Calculated properties

Crystal & Symmetry & System & Theory & Result & measured \\
\hline
B2NP & Pmc21 & - & DFT-PBEsol & longitudinal wave velocity of the polycrystalline aggregate 12.76 km s⁻¹; speed of sound (shear waves, polycrystal) 8.211 km s⁻¹; θ$_D$ from elastic constants 1311 K & - \\
CsRbSe & P4/nmm & - & DFT (LDA) & volume per atom 38.4 Å³ per atom & - \\
discandium trisulfide (Sc$_2$S$_3$) & R-3 & - & PET-OMAD-S (machine-learned potential) & mean phonon thermal conductivity κ$_{ph}$ at a temperature of 300 K 4.919 W m-1 K-1; κ$_{ph}$(300 K) perpendicular to the c axis 5.534 W m-1 K-1; c-axis phonon thermal conductivity κ$_{ph}$ at T = 300 K 3.688 W m-1 K-1; κ$_l$,avg (300 K, no isotope scattering) 4.931 W m-1 K-1 & - \\
ScNaTe2 & P-421m & - & DFT-r2SCAN & lowest ω$_{opt}$(Γ) (< 0 if imaginary) -61.46 cm-1 & - \\
elemental selenium (Se) & C2/m & at 1 GPa & HSE06+D3(BJ) & calculated VBM–CBM gap 0.42 eV & Se (grey selenium) at ambient pressure: band gap = 1.8 eV (300 K) \\
ZrMoSe$_3$Te & P3m1 & +0.5% biaxial strain in the (0001) plane & r²SCAN+rVV10 & lowest ω$_{opt}$(Γ) (< 0 if imaginary) 19.42 cm-1 & - \\
ZrSn3TeSe7 & Pm & - & rVV10 & formation enthalpy -0.47 eV atom⁻¹ & - \\
HfV$_2$N & P4/nmm & - & DFT-PBEsol & B$_0$ 228 GPa & - \\